Task: estimate the HSE result for YCuSe2 (#156).
Answer: calculated minimum vertical gap between the valence and conduction bands 2.49 eV

Q: What does r2SCAN+rVV10 give for ThIF3 (#62)?
A: The cell volume per atom is 18.2 Å^3/atom.

Q: What does r²SCAN give for the (011) surface of Ir2Si (Pnma)?
A: The E_vac − EF is 4.97 eV.

Q: What does our DFT code (r2SCAN) give for AlSb–GaSb alloy (50% GaSb) doped with Zn to 10^17.6 cm⁻³ and grown at 500 °C at anion share 0.55 (remark: an upper limit)?
A: The common logarithm of the compensating charge per cubic centimetre is 12.

Q: What does r²SCAN give for PaPtZn2 (Fm-3m)?
A: The ρ is 13.02 g/cm3, the energy relative to competing phases is 251 meV per atom, the cohesive energy per atom is 4.12 eV/atom and the Fermi-level density of states is 0.21 per eV per atom.

Task: estimate the r2SCAN+rVV10 result for Li3ErCl6 (#150).
Answer: cell volume per atom 20.8 Å^3/atom

Task: estimate the r²SCAN result for ZrSiO4 (I41/amd).
Answer: EST (hole) 0.32 eV and STH level depth 1.27 eV

Q: What does VASP (PBE+U) give for mercury in GaN?
A: The radiative electron capture coefficient is 0.365 10⁻¹³ cm³/s.